Simulation summary

amorphous oxide of In and Zn in the atomic ratio 1:2, In atom (bonded to 5 O; to 6 O without the defect; 3.26 Å from the defect) at interstitial H (charge +1; as a hydroxyl; nearest metals Zn at 2.3 Å, In at 2.7 Å, Zn at 2.8 Å, In at 2.9 Å and Zn at 3.0 Å) / r²SCAN (remark: such values missed their lab check, which had only other elements; a learned potential made the glass; includes a lasting rearrangement of the glass) / indium-115 quadrupolar coupling C_Q: 178 MHz / EFG asymmetry parameter η: 0.75
(001) CuCl2 surface, reaction Cu* + 2 Cl* + 2 Htfac(g) → Cu vacancy + Cu(tfac)2(g) + 2 HCl(g) (tfac = trifluoroacetylacetonate) at a top Cu atom (originally bonded to 4 Cl), 1.67 nm² cell / rev-vdW-DF2//r²SCAN+rVV10 (remark: r2SCAN+rVV10 missed its lab check on which materials etch; a lower magnetic state may exist; its electronic state is in doubt) / overall ΔE per removed atom: 2.63 eV